Calculated properties

Within HSE, Nb on Ge's site in Ge4SeS3 in P-1 (an ordered alloy, on the 2i site with 3 S neighbours at a mean 2.44 Å) is found to have a Nb–S nearest-neighbour bond length for charge +2 of 2.46 Å, a distance of the Nb atom from the lattice site, charge +2 of 0.47 Å, a Nb–S nearest-neighbour bond length for charge +1 of 2.49 Å, a distance of the Nb atom from the lattice site, charge +1 of 0.56 Å, a Nb–S nearest-neighbour bond length for charge 0 of 2.52 Å and a distance of the Nb atom from the lattice site, charge 0 of 0.78 Å.